Relaxed structures from a DFT study of interstitial O near the interface of Al2O3 on Si(001)

They can include metastable forms and reference structures, such as a clean host or a free molecule. Learned potentials proposed many of the starting structures, and made any amorphous part.

A periodic cell (Al54H4O94Si104), relaxed in r2SCAN:
256
Lattice="10.8885 0 0 0 10.8885 0 0.0498 0.3116 31.9149" pbc="T T T"
O 1.518 4.196 0.095
O 4.022 7.01 0.165
Si 8.334 2.557 0.521
Si 0.278 5.244 0.538
Si 5.139 5.873 0.548
Si 5.997 10.376 0.485
Si 2.595 3.064 0.611
Si 7.737 8.714 0.621
Si 10.685 0.45 0.668
Si 3.005 8.136 0.782
Si 6.877 1.281 1.836
Si 9.562 4.125 1.849
Si 9.51 9.654 1.844
Si 4.149 4.218 1.919
Si 1.383 6.86 1.885
Si 6.819 6.938 1.851
Si 1.428 1.51 1.956
Si 4.294 9.625 1.982
Si 2.84 0.108 3.227
Si 5.538 2.769 3.158
Si 8.221 5.55 3.16
Si 0.03 8.271 3.178
Si 8.226 0.079 3.331
Si 0.013 2.831 3.311
Si 2.739 5.529 3.299
Si 5.54 8.229 3.367
Si 6.872 4.168 4.538
Si 1.421 9.625 4.549
Si 4.158 1.484 4.598
Si 4.12 6.881 4.65
Si 9.559 6.918 4.569
Si 9.58 1.452 4.665
Si 1.389 4.186 4.658
Si 6.885 9.6 4.699
Si 5.508 5.51 5.948
Si 0.079 0.082 5.962
Si 5.497 0.112 5.988
Si 2.776 2.817 5.976
Si 8.208 2.841 5.971
Si 0.032 5.575 5.973
Si 8.244 8.242 6.016
Si 2.757 8.271 5.959
Si 1.417 1.448 7.34
Si 6.856 1.479 7.35
Si 4.139 4.183 7.323
Si 9.568 4.201 7.336
Si 1.405 6.926 7.342
Si 6.852 6.877 7.34
Si 4.118 9.627 7.331
Si 9.61 9.628 7.339
Si 2.763 0.087 8.707
Si 8.24 0.107 8.69
Si 0.04 2.821 8.687
Si 5.486 2.843 8.698
Si 8.217 5.546 8.714
Si 2.785 5.552 8.68
Si 0.062 8.288 8.711
Si 5.487 8.262 8.686
Si 4.126 1.468 10.034
Si 1.408 4.194 10.03
Si 6.869 9.63 10.037
Si 9.574 1.469 10.089
Si 6.853 4.19 10.072
Si 4.138 6.902 10.071
Si 9.572 6.944 10.052
Si 1.399 9.636 10.099
Si 5.526 0.14 11.368
Si 2.749 2.811 11.384
Si 8.181 2.82 11.447
Si 0.05 5.578 11.373
Si 5.539 5.575 11.446
Si 2.765 8.255 11.429
Si 8.214 8.286 11.438
Si 0.033 10.993 11.478
Si 4.16 4.143 12.697
Si 9.543 4.26 12.714
Si 4.184 9.655 12.681
Si 6.831 1.448 12.844
Si 1.405 1.489 12.812
Si 1.382 6.898 12.791
Si 6.904 6.936 12.859
Si 9.519 9.65 12.857
Si 2.823 5.485 14.018
Si 10.844 2.911 14.067
Si 5.53 8.394 14.113
Si 2.853 10.963 14.067
Si 5.446 2.829 14.171
Si 8.275 5.544 14.233
Si 10.875 8.246 14.172
Si 8.149 11.005 14.289
Si 4.145 6.947 15.268
Si 1.438 4.165 15.379
Si 1.427 9.653 15.373
Si 9.494 1.635 15.534
Si 6.823 4.17 15.536
Si 4.091 1.447 15.569
Si 9.591 6.921 15.696
Si 6.758 9.661 15.736
Si 0.45 0.579 16.434
Si 2.153 2.26 16.591
Si 5.685 5.877 16.649
Si 2.666 8.12 16.62
Si 0.511 5.787 16.769
Si 7.966 8.08 17.046
Si 5.58 0.418 17.115
Si 7.946 2.715 17.054
O 1.569 6.998 17.167
O 6.853 6.872 17.297
O 6.955 1.372 17.524
H 4.892 5.325 17.764
O 3.591 8.717 17.788
H 0.127 0.284 17.857
O 0.414 5.026 18.215
O 2.204 2.343 18.252
O 8.513 8.741 18.41
O 8.275 3.358 18.475
O 5.168 0.379 18.746
Al 1.616 0.852 19.311
Al 1.063 3.628 19.259
O 1.522 10.027 19.273
Al 7.012 0.894 19.43
Al 3.742 8.277 19.451
O 8.774 0.625 19.617
O 2.503 4.681 19.583
O 5.451 7.647 19.558
O 0.339 2.052 19.684
O 5.413 4.721 19.828
Al 1.168 6.053 19.764
O 7.923 5.635 19.864
Al 8.643 9.646 19.943
Al 6.256 6.181 20.008
O 2.259 7.479 20.003
O 10.698 7.213 20.106
Al 7.631 3.795 20.154
O 6.577 2.315 20.321
O 6.899 10.167 20.315
Al 4.427 0.199 20.439
Al 0.867 8.793 20.358
O 2.88 1.038 20.548
Al 9.83 1.611 20.644
Al 3.9 4.443 20.578
O 0.293 4.676 20.589
Al 9.121 6.654 20.716
O 4.29 9.389 20.72
O 10.184 9.654 20.791
Al 6.039 8.698 20.989
O 8.091 8.131 21.102
O 9.067 3.145 21.169
O 4.128 3.042 21.613
O 6.085 6.683 21.754
O 5.231 0.744 21.927
O 3.405 5.507 22.013
O 10.63 0.957 22.06
Al 2.824 1.91 22.094
Al 5.842 2.525 22.067
O 6.927 4.088 22.05
O 1.379 9.239 22.107
Al 10.442 4.453 22.156
O 9.087 5.702 22.237
O 1.541 3.127 22.414
Al 10.637 10.059 22.516
Al 4.641 6.51 22.736
O 6.248 9.162 22.761
O 7.348 1.707 22.926
Al 8.205 8.484 22.914
Al 6.678 10.958 22.917
Al 8.324 3.143 22.983
Al 2.18 4.661 23.007
O 0.728 5.626 23.05
Al 7.221 5.597 23.098
O 3.976 8.012 23.246
O 9.998 8.324 23.174
O 8.401 10.277 23.191
O 2.193 0.91 23.384
Al 2.417 8.808 23.416
Al 0.448 1.837 23.535
O 10.07 3.191 23.456
O 5.245 2.769 23.944
Al 10.907 7.013 23.935
O 5.487 5.606 23.957
O 7.653 7.155 23.951
O 7.932 4.366 24.322
Al 4.967 9.211 24.28
O 10.79 10.832 24.265
O 2.98 4.191 24.489
O 5.709 10.861 24.497
O 1.464 7.862 24.568
Al 4.758 4.254 24.709
O 3.175 9.765 24.765
Al 9.148 10.546 24.812
Al 5.055 1.465 25.08
Al 2.114 0.465 25.165
O 1.043 2.102 25.329
O 10.253 6.144 25.324
Al 8.865 5.066 25.605
Al 7.373 7.701 25.632
O 5.677 8.294 25.626
O 8.462 9.108 25.585
O 3.442 1.607 25.726
Al 2.355 3.148 25.908
O 8.468 0.691 26.078
Al 2.013 8.501 26.191
O 5.877 2.121 26.51
O 4.56 4.456 26.48
O 7.77 6.152 26.478
O 1.496 10.252 26.565
O 1.875 4.901 26.675
O 9.9 4.22 26.799
O 3.462 7.498 26.77
Al 0.284 5.763 26.864
Al 7.339 1.459 27.129
Al 3.449 5.773 27.067
O 0.754 7.533 27.093
Al 8.156 9.854 27.242
Al 5.189 8.192 27.414
O 7.223 8.368 27.607
Al 4.793 2.959 27.683
O 9.839 9.82 27.725
O 2.893 2.998 27.827
Al 9.7 2.962 27.988
Al 0.544 10.766 28.016
O 7.97 2.716 28.132
Al 7.615 6.7 28.196
O 7.038 10.97 28.164
O 5.675 6.647 28.293
Al 10.561 8.283 28.265
O 10.6 1.481 28.438
O 4.687 9.506 28.378
O 0.452 5.364 28.648
Al 1.886 4.355 28.723
O 9.391 7.09 28.677
O 4.609 1.512 28.841
O 5.668 3.902 28.934
O 3.33 5.416 28.855
O 2.081 0.402 29.086
Al 5.469 10.844 29.093
O 0.704 9.26 29.245
Al 2.924 1.893 29.316
O 7.982 5.326 29.309
Al 5.021 5.484 29.417
Al 7.353 3.713 29.508
Al 9.813 5.509 29.62
O 9.83 3.581 29.672
O 1.519 2.976 29.837
Al 10.85 2.167 30.159
Al 1.611 10.176 30.347
O 5.671 10.921 30.848
O 5.57 5.567 31.036
O 0.496 0.529 31.063
O 7.486 3.17 31.143
O 3.488 2.563 31.203
O 10.411 6.061 31.167
H 8.192 8.639 31.15
H 4.432 2.424 31.38
O 2.46 9.374 31.535
O 9.753 1.972 31.862

A periodic cell (Al54H4O94Si104), relaxed in r2SCAN:
256
Lattice="10.8885 0 0 0 10.8885 0 0.0498 0.3116 31.9149" pbc="T T T"
O 4.035 7.02 0.191
Si 2.791 3.48 0.34
Si 8.373 2.563 0.533
Si 0.241 5.374 0.513
Si 5.984 10.417 0.474
Si 5.176 5.907 0.582
Si 7.699 8.732 0.618
Si 10.639 0.366 0.697
O 2.253 1.987 0.709
Si 3.019 8.155 0.786
Si 6.865 1.318 1.826
Si 9.595 4.157 1.832
Si 1.363 6.935 1.904
Si 6.836 6.963 1.863
Si 9.447 9.631 1.865
Si 1.395 1.368 1.997
Si 4.139 4.339 1.996
Si 4.296 9.653 1.985
Si 5.509 2.799 3.147
Si 8.232 5.558 3.16
Si 0.007 8.306 3.212
Si 2.843 0.078 3.292
Si 8.207 0.114 3.331
Si 0.065 2.858 3.275
Si 2.718 5.615 3.338
Si 5.543 8.254 3.368
Si 6.862 4.184 4.532
Si 4.158 1.503 4.611
Si 9.6 1.484 4.638
Si 9.554 6.925 4.586
Si 1.405 9.63 4.602
Si 1.396 4.216 4.666
Si 4.117 6.935 4.678
Si 6.882 9.627 4.706
Si 5.505 5.533 5.948
Si 0.069 0.115 5.975
Si 5.498 0.135 6.002
Si 2.777 2.84 5.984
Si 8.214 2.86 5.958
Si 0.03 5.587 5.988
Si 2.753 8.294 6.005
Si 8.238 8.26 6.022
Si 1.415 1.475 7.35
Si 4.143 4.203 7.328
Si 9.561 4.216 7.342
Si 6.846 6.896 7.346
Si 9.605 9.648 7.345
Si 6.868 1.498 7.35
Si 1.403 6.933 7.363
Si 4.116 9.658 7.353
Si 2.758 0.114 8.722
Si 8.238 0.122 8.699
Si 0.034 2.839 8.697
Si 5.492 2.86 8.698
Si 2.786 5.561 8.694
Si 8.211 5.562 8.719
Si 0.058 8.305 8.718
Si 5.483 8.279 8.696
Si 4.129 1.489 10.039
Si 1.405 4.206 10.041
Si 6.867 9.643 10.045
Si 9.573 1.481 10.098
Si 6.852 4.204 10.078
Si 4.137 6.915 10.08
Si 9.569 6.958 10.057
Si 1.397 9.651 10.106
Si 5.523 0.153 11.373
Si 2.748 2.823 11.392
Si 0.046 5.592 11.378
Si 2.761 8.267 11.434
Si 8.211 8.296 11.445
Si 0.03 0.115 11.486
Si 8.179 2.832 11.452
Si 5.538 5.586 11.452
Si 4.159 4.153 12.703
Si 9.542 4.269 12.719
Si 4.182 9.665 12.684
Si 1.405 1.497 12.818
Si 6.829 1.457 12.848
Si 1.379 6.909 12.796
Si 6.903 6.944 12.864
Si 9.517 9.658 12.862
Si 2.82 5.494 14.022
Si 10.843 2.919 14.07
Si 5.527 8.401 14.114
Si 2.851 10.968 14.072
Si 5.443 2.835 14.175
Si 8.272 5.55 14.239
Si 10.872 8.252 14.178
Si 8.147 11.011 14.292
Si 4.142 6.955 15.27
Si 1.439 4.168 15.382
Si 1.424 9.657 15.378
Si 9.493 1.64 15.535
Si 6.819 4.173 15.54
Si 4.092 1.449 15.571
Si 9.591 6.922 15.701
Si 6.759 9.661 15.736
Si 0.449 0.584 16.435
Si 2.154 2.26 16.591
Si 5.679 5.88 16.65
Si 2.663 8.124 16.624
Si 0.512 5.786 16.772
Si 7.964 8.078 17.047
Si 5.581 0.413 17.112
Si 7.943 2.714 17.055
O 1.568 6.999 17.172
O 6.851 6.87 17.299
O 6.954 1.369 17.524
H 4.882 5.334 17.764
O 3.589 8.72 17.791
H 0.127 0.287 17.858
O 0.419 5.021 18.217
O 2.207 2.336 18.253
O 8.506 8.735 18.415
O 8.271 3.351 18.478
O 5.176 0.364 18.747
Al 1.617 0.842 19.308
Al 1.071 3.617 19.257
O 1.516 10.018 19.274
Al 7.012 0.882 19.427
Al 3.743 8.267 19.451
O 8.774 0.611 19.614
O 2.514 4.67 19.574
O 5.451 7.637 19.553
O 0.341 2.043 19.683
O 5.431 4.702 19.823
Al 1.172 6.042 19.759
O 7.926 5.627 19.862
Al 8.641 9.636 19.948
Al 6.261 6.172 19.996
O 2.26 7.469 20
O 10.7 7.198 20.104
Al 7.621 3.787 20.152
O 6.577 2.298 20.324
O 6.898 10.16 20.328
Al 0.865 8.779 20.356
Al 4.434 11.071 20.438
O 2.888 1.026 20.539
Al 9.829 1.602 20.637
Al 3.912 4.427 20.567
O 0.308 4.663 20.591
Al 9.121 6.646 20.714
O 4.292 9.374 20.724
O 10.181 9.634 20.792
Al 6.041 8.68 20.992
O 8.088 8.119 21.104
O 9.067 3.136 21.163
O 4.134 3.033 21.613
O 6.084 6.673 21.744
O 5.224 0.731 21.934
O 3.409 5.497 21.996
O 10.625 0.939 22.052
Al 2.836 1.89 22.088
Al 5.845 2.507 22.067
O 6.929 4.071 22.051
Al 10.437 4.44 22.148
O 1.375 9.219 22.107
O 9.087 5.689 22.234
O 1.548 3.103 22.402
Al 10.633 10.04 22.514
Al 4.644 6.495 22.728
O 6.246 9.145 22.766
O 7.351 1.687 22.921
Al 8.206 8.467 22.917
Al 6.677 10.94 22.915
Al 8.327 3.123 22.979
Al 2.182 4.645 22.98
O 0.726 5.602 23.053
Al 7.23 5.577 23.095
O 3.975 7.993 23.247
O 9.996 8.301 23.181
O 8.405 10.262 23.181
O 2.193 0.885 23.369
O 10.073 3.176 23.445
Al 2.413 8.783 23.413
Al 0.451 1.823 23.512
O 5.259 2.748 23.948
O 5.493 5.59 23.946
Al 10.902 6.985 23.943
O 7.651 7.133 23.945
O 7.941 4.342 24.322
Al 4.964 9.192 24.282
O 10.79 10.809 24.26
O 2.997 4.165 24.452
O 5.712 10.842 24.503
O 1.463 7.834 24.566
Al 4.768 4.238 24.697
O 3.167 9.74 24.768
Al 9.144 10.531 24.806
Al 2.099 0.441 25.147
Al 5.058 1.446 25.085
O 1.036 2.087 25.301
O 10.247 6.119 25.338
Al 8.868 5.033 25.618
Al 7.36 7.669 25.624
O 5.668 8.268 25.628
O 8.426 9.097 25.565
O 3.436 1.58 25.712
Al 2.333 3.156 25.852
O 8.474 0.68 26.076
Al 2.013 8.481 26.183
O 5.89 2.12 26.514
O 4.564 4.45 26.47
O 7.742 6.111 26.464
O 1.465 10.224 26.548
O 1.875 4.921 26.599
O 9.897 4.198 26.837
O 3.463 7.484 26.78
Al 0.294 5.74 26.877
Al 7.356 1.455 27.134
Al 3.427 5.756 27.051
O 0.762 7.514 27.099
Al 8.122 9.827 27.222
Al 5.187 8.164 27.419
O 7.222 8.331 27.605
O 2.835 2.992 27.722
Al 4.801 2.983 27.657
O 9.808 9.776 27.692
Al 9.729 2.94 28.04
Al 0.484 10.7 28
O 7.02 10.955 28.144
O 7.998 2.674 28.186
Al 7.608 6.647 28.183
Al 10.531 8.238 28.245
O 5.679 6.622 28.311
O 4.684 9.494 28.364
O 10.639 1.454 28.467
O 9.398 7.005 28.602
O 0.505 5.324 28.669
O 4.555 1.494 28.788
Al 1.922 4.31 28.8
O 3.345 5.376 28.841
O 5.657 3.884 28.941
Al 2.836 1.735 28.991
O 2.032 11.14 29.015
Al 5.462 10.828 29.087
O 8.003 5.267 29.295
O 0.597 9.206 29.292
Al 7.324 3.684 29.524
Al 5.021 5.471 29.45
Al 9.83 5.481 29.62
O 9.958 3.557 29.711
O 1.688 2.843 29.872
Al 10.934 2.123 30.214
Al 1.562 10.108 30.353
O 5.679 10.916 30.826
O 0.504 0.481 31.097
O 7.549 3.166 31.142
H 3.696 3.658 31.05
O 5.601 5.601 31.059
O 10.326 6.156 31.154
H 8.176 8.657 31.153
O 2.499 9.344 31.49
O 9.786 1.951 31.894
O 1.561 4.75 31.89

A periodic cell (Al54H4O94Si104), relaxed in r2SCAN:
256
Lattice="10.8885 0 0 0 10.8885 0 0.0498 0.3116 31.9149" pbc="T T T"
O 4.018 7.016 0.146
Si 2.523 3.464 0.246
Si 8.309 2.55 0.511
Si 0.458 5.137 0.485
Si 5.945 10.364 0.471
Si 5.107 5.858 0.563
Si 7.629 8.651 0.598
Si 10.525 0.311 0.662
O 1.93 2.014 0.69
Si 2.99 8.112 0.8
Si 6.834 1.269 1.815
Si 9.625 4.091 1.8
Si 9.387 9.543 1.826
Si 4.048 4.225 1.881
Si 1.385 6.809 1.891
Si 6.781 6.886 1.855
Si 1.243 1.299 2.023
Si 4.269 9.604 1.995
Si 5.457 2.744 3.101
Si 8.231 5.504 3.119
Si 10.87 8.215 3.152
Si 2.794 0.045 3.258
Si 8.176 0.046 3.31
Si 10.873 2.787 3.326
Si 2.719 5.509 3.325
Si 5.514 8.194 3.369
Si 6.836 4.127 4.484
Si 4.117 1.458 4.587
Si 9.528 6.874 4.564
Si 1.368 9.563 4.555
Si 9.535 1.408 4.661
Si 1.363 4.152 4.664
Si 4.097 6.857 4.665
Si 6.851 9.573 4.697
Si 5.498 5.477 5.932
Si 5.46 0.089 5.981
Si 2.749 2.787 5.98
Si 8.158 2.805 5.951
Si 10.891 5.54 5.974
Si 2.719 8.233 5.971
Si 8.217 8.212 6.008
Si 0.042 10.934 5.959
Si 1.386 1.416 7.335
Si 6.822 1.45 7.347
Si 4.122 4.156 7.315
Si 9.527 4.165 7.322
Si 6.828 6.848 7.333
Si 4.082 9.604 7.327
Si 9.579 9.596 7.341
Si 1.373 6.888 7.35
Si 5.461 2.818 8.698
Si 10.896 2.793 8.679
Si 2.766 5.522 8.679
Si 8.192 5.519 8.71
Si 5.46 8.236 8.678
Si 0.036 8.261 8.714
Si 2.734 10.952 8.709
Si 8.212 10.97 8.687
Si 4.1 1.445 10.034
Si 1.382 4.166 10.024
Si 6.841 9.605 10.034
Si 9.548 1.444 10.088
Si 6.829 4.167 10.072
Si 4.115 6.879 10.069
Si 9.547 6.917 10.052
Si 1.374 9.611 10.101
Si 5.503 0.12 11.368
Si 2.725 2.79 11.383
Si 8.161 2.8 11.447
Si 0.031 5.556 11.371
Si 5.519 5.557 11.446
Si 2.745 8.235 11.429
Si 8.192 8.265 11.437
Si 10.899 10.973 11.48
Si 4.138 4.125 12.695
Si 9.524 4.24 12.715
Si 4.163 9.636 12.683
Si 6.811 1.429 12.844
Si 1.385 1.47 12.814
Si 1.362 6.88 12.792
Si 6.884 6.919 12.861
Si 9.497 9.631 12.857
Si 2.807 5.471 14.02
Si 10.829 2.897 14.069
Si 5.514 8.382 14.116
Si 2.836 10.948 14.07
Si 5.429 2.815 14.17
Si 8.26 5.531 14.234
Si 10.859 8.232 14.175
Si 8.134 10.991 14.293
Si 4.131 6.933 15.269
Si 1.422 4.153 15.382
Si 1.41 9.641 15.379
Si 9.482 1.622 15.537
Si 6.806 4.159 15.534
Si 4.079 1.433 15.571
Si 9.577 6.908 15.701
Si 6.743 9.649 15.743
Si 0.437 0.568 16.445
Si 2.143 2.249 16.594
Si 2.657 8.111 16.622
Si 5.672 5.867 16.652
Si 0.502 5.779 16.773
Si 5.574 0.414 17.122
Si 7.937 2.714 17.052
Si 7.955 8.071 17.054
O 1.56 6.99 17.178
O 6.842 6.859 17.306
O 6.951 1.369 17.529
H 4.875 5.315 17.764
O 3.591 8.711 17.782
H 0.113 0.275 17.868
O 0.412 5.022 18.222
O 2.212 2.344 18.254
O 8.506 8.739 18.415
O 8.266 3.367 18.469
O 5.165 0.384 18.755
Al 1.627 0.863 19.32
Al 1.077 3.636 19.264
O 1.543 10.037 19.276
Al 7.018 0.905 19.433
Al 3.75 8.293 19.451
O 8.781 0.637 19.62
O 2.52 4.693 19.573
O 5.461 7.667 19.557
O 0.348 2.063 19.687
O 5.437 4.737 19.828
Al 1.18 6.065 19.759
O 7.938 5.652 19.864
Al 8.653 9.656 19.943
Al 6.273 6.203 20.001
O 2.27 7.491 20.006
O 10.711 7.225 20.104
Al 7.633 3.812 20.151
O 6.585 2.327 20.325
O 6.908 10.179 20.318
Al 4.433 0.21 20.449
Al 0.881 8.805 20.36
O 2.888 1.052 20.559
Al 9.837 1.627 20.646
Al 3.918 4.461 20.57
O 0.319 4.689 20.599
Al 9.134 6.671 20.716
O 4.296 9.4 20.729
O 10.199 9.67 20.788
Al 6.047 8.712 20.995
O 8.106 8.148 21.106
O 9.074 3.163 21.165
O 4.142 3.062 21.609
O 6.097 6.709 21.751
O 5.241 0.76 21.934
O 3.422 5.528 22.004
O 10.644 0.974 22.061
Al 2.844 1.929 22.101
Al 5.854 2.541 22.067
O 6.938 4.107 22.054
O 1.396 9.259 22.108
Al 10.454 4.475 22.16
O 9.1 5.72 22.238
O 1.557 3.141 22.419
Al 10.656 10.077 22.515
Al 4.654 6.532 22.735
O 6.261 9.181 22.766
O 7.361 1.725 22.927
Al 8.221 8.503 22.916
Al 6.691 10.977 22.924
Al 8.336 3.163 22.982
Al 2.194 4.683 22.995
O 0.743 5.649 23.052
Al 7.237 5.619 23.102
O 10.015 8.346 23.171
O 8.411 10.294 23.206
O 3.99 8.032 23.259
O 2.22 0.93 23.396
Al 2.433 8.839 23.422
Al 0.465 1.855 23.537
O 10.083 3.21 23.454
O 5.256 2.787 23.94
Al 0.038 7.04 23.936
O 5.502 5.628 23.955
O 7.674 7.176 23.959
O 7.946 4.388 24.326
Al 4.988 9.228 24.29
O 10.812 10.854 24.266
O 2.996 4.215 24.476
O 5.723 10.883 24.504
O 1.476 7.896 24.575
Al 4.77 4.274 24.7
O 3.193 9.788 24.78
Al 9.173 10.563 24.819
Al 5.076 1.49 25.086
Al 2.142 0.502 25.179
O 1.064 2.13 25.329
O 10.266 6.166 25.319
Al 8.881 5.083 25.611
Al 7.413 7.728 25.645
O 5.715 8.315 25.629
O 8.518 9.122 25.607
O 3.466 1.653 25.748
Al 2.367 3.189 25.904
O 8.494 0.704 26.089
Al 2.041 8.539 26.195
O 5.911 2.155 26.503
O 4.558 4.471 26.473
O 7.805 6.18 26.499
O 1.891 4.932 26.649
O 1.536 10.301 26.588
O 9.921 4.235 26.795
Al 0.303 5.788 26.848
O 3.489 7.525 26.756
Al 3.454 5.803 27.049
Al 7.365 1.485 27.133
O 0.775 7.56 27.093
Al 8.195 9.887 27.259
Al 5.216 8.219 27.41
O 7.258 8.402 27.616
Al 4.815 2.988 27.672
O 9.872 9.865 27.772
O 2.883 3.041 27.867
Al 9.74 2.99 28.004
Al 0.597 10.81 28.044
O 8.008 2.738 28.13
Al 7.653 6.741 28.217
O 7.059 10.999 28.171
O 5.71 6.692 28.314
Al 10.606 8.322 28.281
O 4.692 9.549 28.333
O 10.668 1.53 28.458
O 0.46 5.365 28.621
Al 1.905 4.389 28.73
O 9.432 7.134 28.72
O 4.643 1.554 28.826
O 3.341 5.47 28.838
O 5.707 3.947 28.902
Al 5.473 10.871 29.076
O 2.124 0.502 29.196
O 0.806 9.3 29.209
O 8.019 5.359 29.325
Al 2.99 1.996 29.379
Al 5.034 5.515 29.408
Al 7.388 3.741 29.498
Al 9.849 5.525 29.628
O 9.837 3.591 29.7
O 1.519 3.069 29.952
Al 10.862 2.17 30.21
Al 1.629 10.214 30.386
O 5.627 10.889 30.832
O 3.666 3.153 30.893
O 5.539 5.538 31.048
O 0.42 0.478 31.081
H 4.615 3.236 31.074
O 7.46 3.19 31.136
O 10.564 6.014 31.142
H 8.104 8.578 31.132
O 2.405 9.355 31.581
O 9.688 1.915 31.86
